DFT-PBE gives thiogallate-type cadmium aluminum selenide a net magnetic moment of 0.00 μB/atom.
DFT-r2SCAN gives Na2V2As2O [I4/mmm] a net magnetic moment of 0.00 μB/atom.
DFT-r2SCAN predicts that Th4U3Tc3 [P63mc] has a theoretical band gap of 0.00 eV.
DFT-PBE predicts that LuZrHgGa2 [Pmc21] has a volume of 20.4 Å³/atom.
DFT-PBE gives Mn3Pt4Ga [P4/mmm] a density of 14.29 g/cm³, an energy above competing phases of 20 meV/atom, a cohesive energy of 5.05 eV/atom and a states at Fermi level of 0.11 per eV per atom.
DFT-PBE gives aluminum oxybromide [Pmmn] a volume of 19.1 Å³/atom.
DFT-r2SCAN predicts that CsAu2Sb [I41/amd] has a volume of 39.1 Å³/atom.
DFT-PBE predicts that Tm2NiSiO6 [P21/c] (remark: 4f moments left out) has a largest atomic moment of 1.55 μB, a magnetisation of 0.23 T and a lead of parallel spins over the best other order of 0.0 meV per magnetic atom.
DFT-r2SCAN predicts that double perovskite barium ytterbium niobate has a formation energy of -3.30 eV/atom.
r2SCAN+rVV10 predicts that RbK2AuSi4 [P-4m2] has a volume of 30.3 Å³/atom.
DFT-HSE06 predicts that Cs3SbO4 [I-42m] has a theoretical least direct gap of 4.47 eV.
DFT-r2SCAN gives Ba2CuFeO6 [P4/mmm] a net magnetic moment of 0.37 μB/atom.
DFT-r2SCAN predicts that MnFeO2(OH)2 [Fdd2] has a largest atomic moment of 3.77 μB, a magnetisation of 0.18 T and a lead of parallel spins over the best other order of -191 meV per magnetic atom.
r2SCAN+U predicts that o-terbium manganite (remark: 4f moments left out) has a largest atomic moment of 3.35 μB, a magnetisation of 0.82 T and a lead of parallel spins over the best other order of 4 meV per magnetic atom.
DFT-HSE06 gives silver hexachlororhenate [R-3] a theoretical least direct gap of 2.68 eV.
DFT-r2SCAN gives perovskite potassium magnesium fluoride [Pm-3m] a bulk modulus of 78 GPa. As measured, it has a bulk modulus of 75 GPa (cubic perovskite, adiabatic).